Relaxed structures from a DFT study of these cases:
- the Ag-B pair (Ag on Cu's site and interstitial B) in Cu (Fm-3m); 108-site supercell
- Ag on Cu's site in Cu (Fm-3m); 108-site supercell
- interstitial B in Cu (Fm-3m); 108-site supercell

They can include metastable forms, forms that only their symmetry keeps from distorting, and reference structures, such as a clean host or a free molecule. Many lattices were held, and may come from another functional. Learned potentials proposed many of the starting structures, and made any amorphous part.

A supercell with Ag in place of Cu and interstitial B (1 Ag, 1 B and 107 Cu atoms), relaxed in r2SCAN:
109
Lattice="0 0 10.7158 10.7158 0 0 0 10.7158 0" pbc="T T T"
Cu 1.786 0 1.783
Cu 5.196 0 1.788
Cu 9.092 0 1.788
Cu 0.032 1.814 1.79
Cu 3.54 1.814 1.79
Cu 7.144 1.948 1.788
Cu 1.786 3.587 1.793
Cu 5.33 3.604 1.79
Cu 8.958 3.604 1.79
Cu 0.015 5.358 1.793
Cu 3.557 5.358 1.793
Cu 7.144 5.358 1.783
Cu 1.786 7.129 1.793
Cu 5.33 7.112 1.79
Cu 8.958 7.112 1.79
Cu 7.144 8.768 1.788
Cu 0.032 8.902 1.79
Cu 3.54 8.902 1.79
B 7.144 0 2.01
Cu 0.031 0 3.601
Cu 3.541 0 3.601
Cu 1.786 1.799 3.581
Cu 5.36 1.784 3.59
Cu 8.928 1.784 3.59
Cu 0.002 3.574 3.577
Cu 3.57 3.574 3.577
Cu 7.144 3.603 3.601
Cu 1.786 5.358 3.58
Cu 5.345 5.358 3.581
Cu 8.943 5.358 3.581
Cu 0.002 7.142 3.577
Cu 3.57 7.142 3.577
Cu 7.144 7.113 3.601
Cu 1.786 8.917 3.581
Cu 5.36 8.931 3.59
Cu 8.928 8.931 3.59
Cu 7.144 0 3.894
Cu 1.786 0 5.362
Cu 5.301 0 5.427
Cu 8.987 0 5.427
Cu 0.011 1.798 5.358
Cu 3.561 1.798 5.358
Cu 7.144 1.843 5.427
Cu 1.786 3.581 5.353
Cu 5.346 3.583 5.358
Cu 8.942 3.583 5.358
Cu 0.009 5.358 5.353
Cu 3.563 5.358 5.353
Cu 7.144 5.358 5.362
Cu 1.786 7.135 5.353
Cu 5.346 7.133 5.358
Cu 8.942 7.133 5.358
Cu 0.011 8.918 5.358
Cu 3.561 8.918 5.358
Cu 7.144 8.873 5.427
Cu 0.044 0 7.137
Cu 3.527 0 7.137
Cu 7.144 0 7.149
Cu 1.786 1.804 7.134
Cu 5.329 1.815 7.141
Cu 8.959 1.815 7.141
Cu 0.014 3.586 7.134
Cu 3.558 3.586 7.134
Cu 7.144 3.616 7.137
Cu 1.786 5.358 7.132
Cu 5.339 5.358 7.134
Cu 8.948 5.358 7.134
Cu 0.014 7.13 7.134
Cu 3.558 7.13 7.134
Cu 7.144 7.099 7.137
Cu 1.786 8.911 7.134
Cu 5.329 8.901 7.141
Cu 8.959 8.901 7.141
Cu 1.786 0 8.919
Cu 5.278 0 8.851
Cu 9.009 0 8.851
Cu 0.024 1.805 8.916
Cu 3.548 1.805 8.916
Cu 7.144 1.866 8.851
Cu 1.786 3.586 8.918
Cu 5.339 3.596 8.916
Cu 8.949 3.596 8.916
Cu 0.014 5.358 8.918
Cu 3.558 5.358 8.918
Cu 7.144 5.358 8.919
Cu 1.786 7.13 8.918
Cu 5.339 7.119 8.916
Cu 8.949 7.119 8.916
Cu 0.024 8.911 8.916
Cu 3.548 8.911 8.916
Cu 7.144 8.85 8.851
Ag 7.144 0 10.583
Cu 0.029 0 10.686
Cu 3.543 0 10.686
Cu 1.786 1.801 10.705
Cu 5.297 1.846 10.693
Cu 8.99 1.846 10.693
Cu 0.022 3.594 10.711
Cu 3.55 3.594 10.711
Cu 7.144 3.601 10.686
Cu 1.786 5.358 10.711
Cu 5.343 5.358 10.705
Cu 8.945 5.358 10.705
Cu 0.022 7.122 10.711
Cu 3.55 7.122 10.711
Cu 7.144 7.115 10.686
Cu 1.786 8.915 10.705
Cu 5.297 8.869 10.693
Cu 8.99 8.869 10.693

A supercell with Ag in place of Cu and interstitial B (1 Ag, 1 B and 107 Cu atoms), relaxed in r2SCAN:
109
Lattice="0 0 10.7158 10.7158 0 0 0 10.7158 0" pbc="T T T"
Cu 5.324 1.82 0.004
Ag 7.169 10.691 0.025
B 8.861 8.998 1.718
Cu 1.806 0.022 1.787
Cu 5.283 0.023 1.836
Cu 0.057 1.845 1.794
Cu 3.559 1.806 1.793
Cu 7.12 1.861 1.836
Cu 1.803 3.585 1.789
Cu 5.338 3.585 1.793
Cu 8.939 3.585 1.795
Cu 0.022 5.34 1.788
Cu 3.559 5.341 1.789
Cu 7.122 5.338 1.787
Cu 8.931 7.032 1.788
Cu 1.803 7.122 1.788
Cu 5.298 7.086 1.794
Cu 0.112 8.928 1.788
Cu 3.559 8.921 1.795
Cu 9.004 0.212 1.861
Cu 6.932 8.855 1.861
Cu 0.031 0.023 3.603
Cu 3.553 0.015 3.6
Cu 7.132 0.012 3.577
Cu 1.797 1.803 3.586
Cu 5.344 1.8 3.592
Cu 8.938 1.845 3.629
Cu 0.019 3.586 3.59
Cu 3.568 3.576 3.587
Cu 7.129 3.591 3.6
Cu 5.341 5.347 3.586
Cu 8.932 5.34 3.594
Cu 1.789 5.355 3.581
Cu 0.012 7.132 3.584
Cu 3.558 7.125 3.59
Cu 7.121 7.112 3.603
Cu 1.803 8.928 3.594
Cu 5.298 8.921 3.629
Cu 8.931 8.928 3.684
Cu 1.794 0.009 5.366
Cu 5.352 0.008 5.366
Cu 8.93 0.022 5.378
Cu 0.015 1.803 5.369
Cu 3.572 1.795 5.37
Cu 7.136 1.791 5.366
Cu 1.795 3.576 5.367
Cu 5.348 3.572 5.37
Cu 8.933 3.585 5.375
Cu 3.568 5.349 5.367
Cu 7.134 5.35 5.366
Cu 0.009 5.355 5.361
Cu 1.789 7.135 5.361
Cu 5.341 7.129 5.369
Cu 8.932 7.122 5.375
Cu 0.022 8.928 5.375
Cu 3.559 8.927 5.375
Cu 7.122 8.929 5.378
Cu 0.028 0.015 7.125
Cu 3.566 0.009 7.138
Cu 7.136 0.008 7.146
Cu 1.798 1.795 7.144
Cu 5.353 1.791 7.143
Cu 8.937 1.806 7.131
Cu 0.015 3.576 7.14
Cu 3.575 3.569 7.147
Cu 7.135 3.578 7.138
Cu 1.795 5.349 7.14
Cu 5.348 5.346 7.144
Cu 8.933 5.341 7.131
Cu 0.019 7.125 7.13
Cu 3.568 7.129 7.14
Cu 7.129 7.116 7.125
Cu 1.803 8.927 7.131
Cu 5.338 8.922 7.131
Cu 8.939 8.921 7.131
Cu 1.794 0.008 8.924
Cu 8.98 0.023 8.855
Cu 0.02 1.8 8.916
Cu 3.571 1.791 8.925
Cu 7.148 1.82 8.896
Cu 1.798 3.572 8.92
Cu 5.353 3.573 8.925
Cu 8.937 3.585 8.91
Cu 0.015 5.347 8.913
Cu 3.572 5.346 8.92
Cu 7.136 5.35 8.924
Cu 1.797 7.129 8.913
Cu 5.344 7.124 8.916
Cu 8.938 7.086 8.87
Cu 0.057 8.921 8.87
Cu 3.559 8.922 8.91
Cu 7.12 8.88 8.855
Cu 5.324 10.712 8.896
Cu 9.004 8.855 10.504
Cu 0.005 0.012 10.704
Cu 3.574 0.008 10.708
Cu 1.794 1.791 10.708
Cu 8.98 1.861 10.692
Cu 0.028 3.591 10.701
Cu 3.566 3.578 10.707
Cu 7.136 3.57 10.708
Cu 1.794 5.35 10.706
Cu 5.352 5.35 10.708
Cu 8.93 5.338 10.694
Cu 0.031 7.112 10.693
Cu 3.553 7.116 10.701
Cu 7.132 7.139 10.704
Cu 1.806 8.929 10.694
Cu 5.283 8.88 10.692

A supercell with Ag in place of Cu and interstitial B (1 Ag, 1 B and 107 Cu atoms), relaxed in r2SCAN:
109
Lattice="0 0 10.7158 10.7158 0 0 0 10.7158 0" pbc="T T T"
Ag 7.163 0 0.024
Cu 10.672 0 0.036
Cu 1.779 1.788 0.004
Cu 5.324 1.843 0.013
Cu 8.968 1.847 0.015
Cu 0.01 3.59 0.008
Cu 3.56 3.61 0.025
Cu 7.147 3.576 0.007
Cu 1.776 5.358 0.012
Cu 5.369 5.358 0.013
Cu 8.931 5.358 0.011
Cu 0.01 7.126 0.008
Cu 3.56 7.106 0.025
Cu 7.147 7.14 0.007
Cu 1.779 8.928 0.004
Cu 5.324 8.873 0.013
Cu 8.968 8.869 0.015
Cu 3.589 0 0.171
Cu 1.759 0 1.818
Cu 0.007 1.799 1.798
Cu 3.562 1.818 1.827
Cu 7.147 1.839 1.839
Cu 1.781 3.578 1.793
Cu 5.355 3.59 1.8
Cu 8.938 3.591 1.799
Cu 0.002 5.358 1.794
Cu 3.565 5.358 1.803
Cu 7.149 5.358 1.791
Cu 1.781 7.138 1.793
Cu 5.355 7.126 1.8
Cu 8.938 7.125 1.799
Cu 0.007 8.917 1.798
Cu 3.562 8.897 1.827
Cu 7.147 8.877 1.839
Cu 5.344 0 1.876
Cu 8.972 0 1.852
Cu 0.003 0 3.589
Cu 3.557 0 3.592
Cu 7.16 0 3.573
Cu 1.774 1.802 3.58
Cu 5.363 1.809 3.588
Cu 8.94 1.806 3.582
Cu 0.001 3.582 3.575
Cu 3.566 3.59 3.578
Cu 7.151 3.595 3.583
Cu 1.777 5.358 3.575
Cu 5.361 5.358 3.574
Cu 8.938 5.358 3.574
Cu 0.001 7.134 3.575
Cu 3.566 7.126 3.578
Cu 7.151 7.121 3.583
Cu 1.774 8.914 3.58
Cu 5.363 8.906 3.588
Cu 8.94 8.91 3.582
Cu 1.763 0 5.339
Cu 5.386 0 5.329
Cu 8.931 0 5.337
Cu 3.568 1.816 5.334
Cu 7.154 1.798 5.347
Cu 5.362 3.587 5.349
Cu 3.568 5.358 5.345
Cu 5.362 7.129 5.349
Cu 3.568 8.9 5.334
Cu 7.154 8.918 5.347
Cu 0 1.799 5.353
Cu 1.78 3.58 5.356
Cu 8.938 3.585 5.35
Cu 0 5.358 5.353
Cu 7.153 5.358 5.351
Cu 1.78 7.136 5.356
Cu 8.938 7.131 5.35
Cu 0 8.916 5.353
Cu 3.576 0 6.998
Cu 7.179 0 7.109
Cu 10.687 0 7.094
Cu 1.776 1.797 7.136
Cu 5.37 1.813 7.11
Cu 8.935 1.808 7.117
Cu 3.571 3.606 7.114
Cu 7.153 3.592 7.123
Cu 10.714 3.583 7.135
Cu 1.775 5.358 7.132
Cu 5.369 5.358 7.126
Cu 8.936 5.358 7.132
Cu 3.571 7.11 7.114
Cu 7.153 7.123 7.123
Cu 10.714 7.133 7.135
Cu 1.776 8.918 7.136
Cu 5.37 8.903 7.11
Cu 8.935 8.908 7.117
Cu 5.451 0 8.849
Cu 1.581 0 8.925
Cu 8.975 0 8.884
Cu 7.166 1.844 8.885
Cu 10.685 1.83 8.923
Cu 3.575 1.944 8.918
Cu 1.762 3.603 8.927
Cu 5.382 3.612 8.922
Cu 8.931 3.598 8.924
Cu 3.57 5.358 8.926
Cu 7.158 5.358 8.93
Cu 10.706 5.358 8.929
Cu 1.762 7.113 8.927
Cu 5.382 7.103 8.922
Cu 8.931 7.118 8.924
Cu 3.575 8.772 8.918
Cu 7.166 8.871 8.885
Cu 10.685 8.886 8.923
B 3.507 0 8.951
